Calculated properties

Within SCAN+rVV10, a Br-on-S substitution in orthorhombic Zn3MgSTe3 in Amm2 (site fraction 1/4) (remark: doubtful: it includes the strain energy of another functional's geometry) is found to have a substitution energy E_sub of 0.87 eV.
Within GGA-PBEsol, the (110) facet of cubic SnFeMnTa in F-43m (thickness t = 6.4 Å) (remark: doubtful) is found to have a surface energy of 2.17 J m⁻².
A Co-on-Au substitution in L12-ordered CuAu3 (site fraction 1/24) was studied in r²SCAN, where its D(E) averaged from about 0.4 eV below to about 0.4 eV above EF equals 0.292 states/eV per atom, its spin polarization P close to the Fermi level equals -3.53 %, its net spin magnetization integrated over the cell equals 2.059 μB and its maximum site-projected spin moment equals 2.068 μB.
Within PET-OMat-S (machine-learned potential), trigonal VTaN in P3m1 is found to have a Hill-averaged shear modulus GH of 90.79 GPa, a Hill-averaged Young's modulus of 241.1 GPa, a stiffness matrix element C11 of 391.0 GPa, a stiffness matrix element C12 of 136.8 GPa, a stiffness matrix element C13 of 163.9 GPa and a stiffness matrix element C33 of 388.2 GPa.